Simulation summary

Y₂IrGe₆ (yttrium iridium germanide) [Amm2, orthorhombic]
functional: DFT (r2SCAN)
E_f: -0.52 eV per atom

LaFeC₂ (lanthanum iron carbide) [Amm2, orthorhombic]
functional: DFT (r2SCAN)
total magnetic moment per atom: 0.00 Bohr magnetons per atom

SrNb₃O₆ (strontium niobium oxide) [P6₃22, hexagonal], ISPIN = 1
functional: DFT (r2SCAN)
calculated bandgap: 0.00 eV

SrMnP₂ (strontium manganese phosphide) [Cmme, orthorhombic], double counting: following, kelvin: 600
functional: PBEsol+DMFT at 600 K
magnetic-ion contribution to the states at the poorer edge of the DMFT gap (0 if there is no gap or a wide band sets it): 0.0 %

Th₂ZrO₆ (thorium zirconium oxide) [Imm2, orthorhombic]
functional: hybrid DFT (HSE06)
total magnetic moment per atom: 0.00 Bohr magnetons per atom

La₆Al₂CN [Fm3̄m, cubic]
functional: DFT (r2SCAN)
K_0: 64 GPa

intermetallic HfPtBi [F4̄3m, cubic]
functional: DFT-PBE
mass density: 13.54 g/cm^3
decomposition energy (negative if stable): 293 meV per atom
E_coh per atom: 5.28 eV per atom
DOS at E_F: 0.88 per eV per atom

KBiO₂ (potassium bismuth oxide) [R3̄m, rhombohedral]
functional: DFT (r2SCAN)
mass density: 6.68 g/cm^3
decomposition energy (negative if stable): 127 meV per atom
E_coh per atom: 3.57 eV per atom